FeCo4Al5 intermetallic (P4/mmm, #123) by TM → magnetic moment per atom 0.0 μB/atom
ferrous pyrophosphate (P2_1/c, #14), (010)-oriented surface, 9.8 Å film by GGA-PBEsol → magnetic moment per atom 0.7 μB/atom
NiTeO4 (Imma, #74), (110)-oriented surface, 6.4 Å film by GGA-PBEsol (remark: not the ground state) → magnetic moment per atom 0.1 μB/atom
TmAuSn intermetallic (F-43m, #216) by PBEsol+SOC → magnetic moment per atom 0.4 μB/atom
thallium nickelate (Pnma, #62), (001)-oriented surface, 7.8 Å film by HSE06 hybrid DFT → magnetic moment per atom 0.2 μB/atom
Co5RhNi5 intermetallic (P1, #1) by GGA-PBEsol (remark: doubtful) → magnetic moment per atom 1.1 μB/atom
Fe4Pt2Pd2Ni intermetallic (C2/m, #12), (100)-oriented surface, 10.7 Å film by HSE06 hybrid DFT → magnetic moment per atom 1.8 μB/atom
La3FeC3 (Cmcm), (001) surface, 8.2 Å film by HSE06 hybrid DFT → magnetic moment per atom 0.3 μB/atom
Rh4CoNi5 intermetallic (C2/m, #12), (100)-oriented surface, 6.4 Å film by GGA-PBEsol → magnetic moment per atom 0.9 μB/atom
Mn2Ag2AlS6 (C2/m), (110) surface, 9.7 Å film by DFT-LDA → magnetic moment per atom 0.5 μB/atom
ErSF (P4/nmm, #129) by HSE06 hybrid DFT (remark: not the ground state) → magnetic moment per atom 1.0 μB/atom
Hf2WTiO8 (hafnium tungsten titanium oxide) (Cmm2, #35) by r2SCAN meta-GGA (remark: doubtful) → magnetic moment per atom 0.2 μB/atom
IrCoCuAl intermetallic (F-43m, #216), (110)-oriented surface, 4.1 Å film by HSE06 hybrid DFT → magnetic moment per atom 0.5 μB/atom
Sc2CoGa intermetallic (Fm-3m, #225), (110)-oriented surface, 9.0 Å film by HSE06 hybrid DFT (remark: not the ground state) → magnetic moment per atom 0.2 μB/atom
EuZnSbF, (100) film, about 8 Å thick, with P for the outermost Sb by HSE06 hybrid DFT → magnetic moment per atom 1.8 μB/atom
FeNi5 (P4/mmm), (110) surface, 5.2 Å film by GGA-PBEsol → magnetic moment per atom 1.1 μB/atom
CuFeSb (copper iron antimonide), (100) thin film, about 8 Å thick, with Au for the outermost Cu by HSE06 hybrid DFT → magnetic moment per atom 1.0 μB/atom
SrAgCrTe3 (strontium silver chromium telluride) (P2_1/m, #11) by HSEsol → magnetic moment per atom 0.5 μB/atom
alpha-Sr2VO4 (I4/mmm, #139), (001)-oriented surface, 12.6 Å film by GGA-PBEsol (remark: doubtful: differences from other cells or methods may come from unequal k-meshes, smearings or other settings) → magnetic moment per atom 0.1 μB/atom
YScCuS2Te2O14 (P1) by optPBE-vdW → magnetic moment per atom 0.0 μB/atom
VPd3 intermetallic (P6_3/mmc, #194), (0001)-oriented surface, 4.4 Å film by HSE06 hybrid DFT → magnetic moment per atom 0.5 μB/atom
Y2FeAl2Ga4 intermetallic (I4/mmm, #139) by r2SCAN meta-GGA → magnetic moment per atom 0.2 μB/atom
BaCrS3 (barium chromium sulfide) (P6_3/mmc, #194), (10-10)-oriented surface, 5.7 Å film by HSE06 hybrid DFT → magnetic moment per atom 0.4 μB/atom
protactinium tetrachloride (I4_1/amd, #141), (110)-oriented surface, 11.7 Å film by GGA-PBEsol → magnetic moment per atom 0.2 μB/atom
Fe4Pt5 intermetallic (I4/mmm, #139), (110)-oriented surface, 5.7 Å film by GGA-PBEsol → magnetic moment per atom 1.6 μB/atom
U4Ir4GaSn intermetallic (P4/m, #83) by MS0 → magnetic moment per atom 0.2 μB/atom
Ni4Pd3Al intermetallic (Fmmm, #69) by GGA-PBEsol → magnetic moment per atom 0.3 μB/atom
CoPd2 intermetallic (Immm, #71), (010)-oriented surface, 9.2 Å film by AM05 → magnetic moment per atom 0.9 μB/atom
YMnFeSi2 (yttrium manganese iron silicide) (I-4m2, #119), (100)-oriented surface, 7.7 Å film by DFT-LDA → magnetic moment per atom 0.6 μB/atom
MnCuGa intermetallic (P-6m2, #187), (11-20)-oriented surface, 6.1 Å film by AM05 → magnetic moment per atom 1.1 μB/atom
IrCo intermetallic (P-3m1, #164), (10-11)-oriented surface, 6.6 Å film by HSE06 hybrid DFT → magnetic moment per atom 1.0 μB/atom
RuCo2Cu intermetallic (I-4m2, #119), (100)-oriented surface, 5.3 Å film by GGA-PBEsol → magnetic moment per atom 1.2 μB/atom